Sr-Hf co-doped wurtzite AlN with 4.17% Sr and 4.17% Hf on the cation sites, fully relaxed, single Al<sub>44</sub>Sr<sub>2</sub>Hf<sub>2</sub>N<sub>48</sub> SQS, single domain
functional: r2SCAN+rVV10
clamped-ion piezoelectric constant e33: -0.46 C/m²
e33 (internal-strain contribution): 2.15 C/m²
clamped-ion elastic constant C33: 439 GPa

elementary step CH<sub>3</sub>C(C)CHC(C)CH<sub>2</sub>* + O* → CH<sub>3</sub>C(C)CHC(C)CH* + OH* on Ru(0001)
functional: harmonic transition-state theory on r2SCAN+rVV10//rev-vdW-DF2
remark: the same calculation in rev-vdW-DF2 missed its lab check on barriers
log10 of the forward rate constant in s⁻¹ at 200 °C, per site at unit coverages: -5.6
log10 of the forward rate constant in s⁻¹ at 300 °C, per site at unit coverages: -2.3
log10 of the forward rate constant in s⁻¹ at 400 °C, per site at unit coverages: 0.0
log₁₀(k_−1/s⁻¹), reverse step, per site with θ = 1 for each reacting adsorbate, T = 300 °C: 5.7

initially bare amorphous Al2O3, after replacing 5.4 O per nm² by 2 Cl each, reaction O(surface) + 2 HCl(g) → 2 Cl(surface) + H2O(g), 1.11 nm² cell
functional: RPA@PBEsol//r2SCAN+rVV10
remark: not checked against measurements; a rebuilt layer, which a real surface needn't reach; one patch of a glass that a learned potential made
average reaction energy from zero to this coverage: -0.61 eV

α-cristobalite SiO<sub>2</sub>(101) slab terminated by 4.9 single Si–OH groups per nm² of surface, etch step (*O)SiF3 + H2S(g) → *OH + SiF3(SH)(g) (H2S breaking the last Si-O back bond; once the site has reacted with 2 HF), 1.63 nm² surface cell
functional: HSE06-D3(BJ)//r2SCAN+rVV10 with a CCSD(T) cluster correction
remark: not checked against measurements
E<sub>ads</sub> of the reactant (negative if bound): -0.48 eV
ΔE (separated reactants → separated products): 0.94 eV
E(adsorbed products) − E(separated reactants): 0.37 eV
desorption energy of the gas-phase product: 0.57 eV

unsupported 8-cation-layer (100) slab cleaved from ferroelectric o-HfO<sub>2</sub> (Pca21), in-plane variable-cell relaxation, area A taken as cut, bare surfaces, polar axis ∥ [001]
functional: r2SCAN+rVV10
remark: not checked against measurements
polar displacement at the film center normalized to the bulk value (along the bulk polar direction): 91 %
magnitude of the in-plane cation–anion polar displacement at the film center: 0.261 Å
magnitude of the relative cation–anion displacement along the surface normal in the middle of the slab: 0.000 Å

reaction AlH(Cp)* → AlH* + (Cp)* on Al/Co-terminated CoAl(110)
functional: harmonic transition-state theory on optB88-vdW//rev-vdW-DF2
remark: the same calculation in rev-vdW-DF2 missed its lab check on barriers
log₁₀ of the forward rate constant k<sub>f</sub> (s⁻¹) at 200 °C: 6.6
log₁₀ of the forward rate constant k<sub>f</sub> (s⁻¹) at 300 °C: 7.8
log₁₀ of the forward rate constant k<sub>f</sub> (s⁻¹) at 400 °C: 8.7
log₁₀(k_−1/s⁻¹), reverse step, per site with θ = 1 for each reacting adsorbate, T = 300 °C: 8.3

Ag in place of one Ru atom 4.2 Å below the Ru/Si-terminated CsCl-type RuSi(110) surface
functional: BEEF-vdW on rescaled rev-vdW-DF2 geometries
remark: the same calculation in rev-vdW-DF2 missed its lab check on pure metals; run without spin, though it may be magnetic
E<sub>f</sub>(Ag_Ru) with respect to solid Ag and Ru: 3.31 eV

silicon (100)-(2×1) with a single hydrogen on each dimer atom, etch step (*Si)2(*SiH)SiH + Cl2(g) → (*Si)2SiHCl + *SiHCl (Cl2 breaking the Si-Si dimer bond), 1.18 nm² surface cell
functional: r2SCAN+rVV10
remark: not checked against measurements
reactant adsorption energy before reaction (negative means binding): -0.21 eV
reaction energy with the separated reactants as the zero of energy: -3.49 eV

La4C2Br5 (Immm), r2SCAN structure, axes a < b < c
functional: PBEsol
remark: without dispersion, so weakly bound layers or chains may lie too far apart
Sharvin conductance per unit area through the (001) plane: 0.0130 ×10¹⁵ S/m²
Sharvin conductance per unit area through the (100) plane: 0.191 ×10¹⁵ S/m²
Sharvin conductance per unit area through the (010) plane: 0.0556 ×10¹⁵ S/m²
Sharvin conductance per unit area through the (110) plane: 0.172 ×10¹⁵ S/m²
Sharvin conductance per unit area through the (101) plane: 0.186 ×10¹⁵ S/m²
Sharvin conductance per unit area through the (011) plane: 0.0509 ×10¹⁵ S/m²

Ir(CH<sub>2</sub>CHCH<sub>2</sub>)(CO)<sub>2</sub>* dissociation into Ir(CO)<sub>2</sub>* and CH<sub>2</sub>CHCH<sub>2</sub>* on Ir(111)
functional: r2SCAN+rVV10//rev-vdW-DF2
remark: this method puts whole depositions too far uphill
reaction energy for separately adsorbed reactants and products: 0.05 eV

the gas-phase ion-pair formation e⁻ + AsCl2(NCO) → AsCl(NCO)⁺ + Cl⁻ + e⁻
functional: PBE0-D3(BJ)//ωB97X-D3(BJ)
remark: not checked against measurements
thermochemical onset at 0 K: 8.03 eV

amorphous In-Ga-Zn oxide (In:Ga:Zn = 1:3:2), O atom (neighbours Zn at 1.90 Å (which has 3 O), Ga at 2.02 Å (5 O), Ga at 2.13 Å (5 O), In at 2.19 Å (6 O); 3.63 Å from the defect) at interstitial H (charge -1; as H on metal; nearest metals Ga at 1.6 Å, Ga at 2.4 Å, Zn at 2.4 Å, Ga at 2.8 Å and Zn at 2.9 Å)
functional: HSE06 ΔSCF on r2SCAN geometries
remark: not checked against measurements; a learned potential made the glass; usually not the lowest form at this charge; includes a lasting rearrangement of the glass; without the cell's charged background, about 0.2 eV higher per unit of positive charge
ΔE<sub>B</sub>(O 1s) with respect to the pristine-film O average: 0.05 eV

diffusion of Au along the Σ9 (221)[1-10] symmetric tilt grain boundary of fcc Cu
functional: r2SCAN
remark: this method missed its lab check
migration energy of the substitutional gold–copper vacancy complex along [11-4]: 0.90 eV
activation energy for migration of the Au interstitial or interstitialcy along [11-4]: 0.88 eV

clean RuAl(110), C atom (bonded to H, C and N, and to Ru of the surface; one of 2 alike) of intact adsorbed pyrrole, θ = 1.00 nm⁻²
functional: r2SCAN+rVV10
internuclear distance of the carbon-hydrogen bond: 1.08 Å
C-C bond distance: 1.43 Å
internuclear distance of the carbon-nitrogen bond: 1.48 Å
d(C–Ru_surf): 2.17 Å
height above the topmost non-hydrogen atom of the adsorbate-free surface: 2.1 Å

gas-phase dissociation GeCl2(NEt2)⁺ → GeCl2⁺ + NEt2
functional: ωB97M-V//ωB97X-D3(BJ)
remark: not checked against measurements; the ion is at best metastable
dissociation energy at 0 K: 4.04 eV

gas-phase dissociation Si(OMe)3(O2CH)⁺ → Si(OMe)2(O2CH) + OCH3⁺ (rearranged)
functional: ωB97M-V//ωB97X-D3(BJ)
remark: not checked against measurements
dissociation energy at 0 K: 2.50 eV

Bi-substituted 3C-SiC (F-43m) at a doping level of 1.5×10²¹ atoms/cm³ (3.12% of C lattice positions), neutral dopants arranged periodically, fixed undoped r2SCAN cell, without spin-orbit interaction
functional: HSE06 on r2SCAN geometries
remark: this method missed its lab check
computed band gap change of the undoped host at the same electron concentration in a jellium background: -0.052 eV
electron optical mass in the jellium-doped pure host at equal carrier density: 0.358 m0
unscreened plasma frequency of the undoped host with the same number of electrons in a jellium background: 2.41 eV

SiH<sub>2</sub>F<sub>2</sub>* ⟶ SiH<sub>2</sub>F* + F* at the Si-terminated (011) facet of IrSi (lattice constants b < a < c)
functional: optB88-vdW//rev-vdW-DF2
remark: the same calculation in rev-vdW-DF2 missed its lab check; the path may rise further; only an estimate, as no saddle converged
energy barrier for the surface reaction from the adsorbed initial state: 0.61 eV
apparent activation energy relative to the gas-phase reactant: 0.28 eV

hydroxylated wurtzite ZnO(0001) with a bridging OH density of 5.6 × 10¹⁴ cm⁻², S atom (in CH3O3S; bonded to 3 O and C) of the adsorbed product of the step OH* + MeSO3H → O3SMe* + H2O, θ = 0.92 nm⁻²
functional: r2SCAN ΔSCF on r2SCAN+rVV10 geometries
remark: not checked against measurements; the slab has an unscreened polarization field; the product may have lower forms
ΔBE(S 2p3/2) vs. S bonded to 3 O and C in CH3SO3H(g): -2.34 eV
initial-state part of the S 2p3/2 shift (relative to S bonded to 3 O and C in gaseous MeSO3H): -0.76 eV
final-state (screening) part of the S 2p3/2 shift (relative to S bonded to 3 O and C in gaseous MeSO3H): -1.58 eV

free-standing rutile (P42/mnm) TiO<sub>2</sub>(100) slab with 6 cation layers, in-plane cell optimized, areas taken as A<sub>0</sub> (as cut), no surface passivation
functional: r2SCAN on r2SCAN+rVV10 geometries
remark: not checked against measurements; these methods wrongly put other TiO2 phases below rutile
energy relative to bulk rutile (P42/mnm): 249.9 meV per cation

amorphous phase of InGaZnO<sub>4</sub> (270 K/ps quench), O atom (neighbours Zn at 1.93 Å (which has 4 O), Zn at 2.04 Å (4 O), Zn at 2.10 Å (3 O), In at 2.14 Å (5 O); 2.95 Å from the defect) at an O vacancy holding two H (charge 0; as two H on metals; the missing O was bonded to 3 Zn; nearest metals Zn at 1.6 Å, Zn at 2.1 Å, Zn at 2.3 Å, Zn at 3.1 Å and In at 3.7 Å)
functional: LAK on r2SCAN geometries
remark: such values missed their lab check; a learned potential made the glass; the sign means little, as η is near 1
¹⁷O quadrupole coupling constant (C_Q): -0.74 MHz
EFG asymmetry parameter η: 0.89

an adlayer of atomic Pt on Pt(111), 1.29 nm² cell
functional: r2SCAN+rVV10//rev-vdW-DF2
remark: not checked against measurements
average formation energy per adsorbed species at 0.8 per square nanometre, referred to solid platinum: 1.14 eV
average formation energy per adsorbed species at 14.8 per square nanometre, referred to solid platinum: 0.03 eV
average formation energy per adsorbed species at 16.3 per square nanometre, referred to solid platinum: -0.02 eV

gaseous SnMe(OH)3⁺, doublet, cation of: trihydroxo(methyl)tin
functional: ωB97X-D3(BJ)
zero-point energy: 2.016 eV

SiH<sub>2</sub>F<sub>2</sub>* → SiH<sub>2</sub>F* + F* on the Mo/Si-terminated (110) surface of tetragonal MoSi<sub>2</sub>
functional: RPBE//rev-vdW-DF2
remark: not checked against measurements
reaction energy for separately adsorbed reactants and products: 0.38 eV